DFT results

Formula	Symmetry	System	Functional	Remark	Result
tetragonal VNbO4	I41md, tetragonal	(110) surface plane, 9.4 Å thick film	WC	-	density of states within about 0.2 eV of the Fermi level 0.417 states/eV per atom; spin polarisation near the Fermi level 100 %; largest spin moment on one atom 1.753 μB
MoFe2B4	-	(001)-oriented slab, thickness ≈ 12 Å	r²SCAN	-	density of states within about 0.2 eV of the Fermi level 0.355 states/eV per atom; spin polarisation near the Fermi level -40.43 %; largest spin moment on one atom 1.981 μB
CaF2-type CoSi2	-	(111) surface plane, 15.3 Å thick film	WC	-	density of states within about 0.2 eV of the Fermi level 0.467 states/eV per atom
tetragonal CoNi2Si6	I4/mmm, tetragonal	-	PBE	-	density of states within about 0.2 eV of the Fermi level 0.164 states/eV per atom
ZrTiSi2	-	(100)-oriented slab, thickness ≈ 8 Å, indices referred to the ordered cell, Ni substituted for the outermost Ti	PBE	-	density of states within about 0.2 eV of the Fermi level 0.548 states/eV per atom
orthorhombic ZrTiSi4	Amm2, orthorhombic	(010) surface plane, 7.2 Å thick film	r²SCAN	-	density of states within about 0.2 eV of the Fermi level 0.643 states/eV per atom
monoclinic Ni2GeSi	P21, monoclinic	-	PBEsol	-	density of states within about 0.2 eV of the Fermi level 0.357 states/eV per atom
tetragonal Li2BaGa2	I4/mmm, tetragonal	-	WC	-	density of states within about 0.2 eV of the Fermi level 0.387 states/eV per atom
orthorhombic Fe2PtPd	Pmmm, orthorhombic	(110) surface plane, 8.7 Å thick film	PBEsol	-	density of states within about 0.2 eV of the Fermi level 0.917 states/eV per atom; spin polarisation near the Fermi level -61.58 %; largest spin moment on one atom 3.007 μB
tetragonal CsO2	I4/mmm	(100) surface, 8.9 Å film	PBE	-	density of states within about 0.2 eV of the Fermi level 2.147 states/eV per atom
tetragonal Co2NiCu	I4/mmm, tetragonal	(100) surface plane, 3.4 Å thick film	PBE	-	density of states within about 0.2 eV of the Fermi level 1.126 states/eV per atom; spin polarisation near the Fermi level -72.95 %; largest spin moment on one atom 1.816 μB
cubic Mg3Cd	Pm-3m, cubic	-	PBE+D3(BJ)	-	density of states within about 0.2 eV of the Fermi level 0.405 states/eV per atom; mean Fermi velocity 10.37 10⁵ m/s
trigonal SnSTe	P3m1, trigonal	2D sheet, N = 3 layers	r²SCAN+D3(BJ)	-	density of states within about 0.2 eV of the Fermi level 0.288 states/eV per atom
orthorhombic WGeSi	Cmcm, orthorhombic	(110) surface plane, 12.1 Å thick film	r²SCAN+rVV10	-	density of states within about 0.2 eV of the Fermi level 0.377 states/eV per atom
rhombohedral AgAl	R-3m, rhombohedral	-	PBE+D3	-	density of states within about 0.2 eV of the Fermi level 0.290 states/eV per atom
Si2CGe	P63mc	-	PBE+D3(BJ)	-	density of states within about 0.2 eV of the Fermi level 0.230 states/eV per atom
MnSb	-	(10-10)-oriented slab, thickness ≈ 10 Å	r²SCAN	-	density of states within about 0.2 eV of the Fermi level 0.393 states/eV per atom; spin polarisation near the Fermi level -11.80 %; largest spin moment on one atom 3.714 μB
orthorhombic TaWN2	Imm2, orthorhombic	-	vdW-DF	-	density of states within about 0.2 eV of the Fermi level 0.357 states/eV per atom; mean Fermi velocity 5.269 10⁵ m/s
monoclinic TiMo2	P21/m, monoclinic	(010) surface plane, 11.0 Å thick film	LDA	-	density of states within about 0.2 eV of the Fermi level 1.022 states/eV per atom
orthorhombic PtNi3Al4	Cmmm, orthorhombic	-	PBEsol	-	density of states within about 0.2 eV of the Fermi level 0.398 states/eV per atom; shear modulus (Hill average) 69.84 GPa; Young's modulus (Hill average) 185.5 GPa; Poisson's ratio (Hill average) 0.328; longitudinal speed of sound in a polycrystal 5.833 km/s; transverse speed of sound in a polycrystal 2.951 km/s
monoclinic Ru5Rh	C2/m, monoclinic	-	PBEsol	-	density of states within about 0.2 eV of the Fermi level 1.029 states/eV per atom
monoclinic HfTiGe2Si2	C2, monoclinic	-	LDA	-	density of states within about 0.2 eV of the Fermi level 0.356 states/eV per atom
orthorhombic TiNbO4	Cmmm, orthorhombic	(010) surface plane, 10.1 Å thick film	PBE	-	density of states within about 0.2 eV of the Fermi level 0.560 states/eV per atom
TiNbCN	P4/mmm	(110) surface, 8.7 Å film	PBE	-	density of states within about 0.2 eV of the Fermi level 0.393 states/eV per atom
tetragonal WSi2	-	-	vdW-DF-C09	-	density of states within about 0.2 eV of the Fermi level 0.085 states/eV per atom
tetragonal LiSc	P4/nmm, tetragonal	(100) surface plane, 9.6 Å thick film	BLYP	-	density of states within about 0.2 eV of the Fermi level 1.326 states/eV per atom
SrLa	-	(11-20)-oriented slab, thickness ≈ 12 Å	revPBE	-	density of states within about 0.2 eV of the Fermi level 1.897 states/eV per atom
orthorhombic Au3Ag2	Immm, orthorhombic	(001) surface plane, 7.2 Å thick film	PBEsol	-	density of states within about 0.2 eV of the Fermi level 0.283 states/eV per atom
TaWGe2Si2	-	(100)-oriented slab, thickness ≈ 8 Å, indices referred to the ordered cell, Sn substituted for the outermost Ge	r²SCAN+SOC	-	density of states within about 0.2 eV of the Fermi level 0.518 states/eV per atom
ZrCuSi2	P4/nmm	(100) surface, 3.7 Å film	WC	-	density of states within about 0.2 eV of the Fermi level 0.659 states/eV per atom
MoWSi4	Cmmm	-	optB86b-vdW	doubtful	density of states within about 0.2 eV of the Fermi level 0.084 states/eV per atom
rhombohedral Mo3Se4	R-3m, rhombohedral	2D sheet, N = 2 layers	PBE+D3(BJ)	-	density of states within about 0.2 eV of the Fermi level 0.591 states/eV per atom